Simulation summary

Calculations on the strontium zirconium oxide Sr2ZrO4 [No. 55] with r²SCAN yield a band edge's slope at 300 K (valence edge at a fixed lattice) of 0.41 meV/K, a band edge's zero point shift (valence edge at a fixed lattice) of 288 meV and a band edge's shift at 300 K (valence edge at a fixed lattice) of 349 meV.

Calculations on the barium zirconium titanium oxide Ba2ZrTiO6 [No. 225] with r²SCAN yield a band edge's slope at 300 K (valence edge at a fixed lattice) of 0.21 meV/K, a band edge's zero point shift (valence edge at a fixed lattice) of 245 meV and a band edge's shift at 300 K (valence edge at a fixed lattice) of 272 meV.

Calculations on calcite-type GaBO3 with r²SCAN yield a band edge's slope at 300 K (conduction edge at a fixed lattice) of -0.33 meV/K, a band edge's zero point shift (conduction edge at a fixed lattice) of -237 meV and a band edge's shift at 300 K (conduction edge at a fixed lattice) of -284 meV.

Calculations on Zn4TeSe3 [No. 215] with r²SCAN yield a band edge's slope at 300 K (conduction edge at a fixed lattice) of -0.16 meV/K, a band edge's zero point shift (conduction edge at a fixed lattice) of -23 meV and a band edge's shift at 300 K (conduction edge at a fixed lattice) of -61 meV.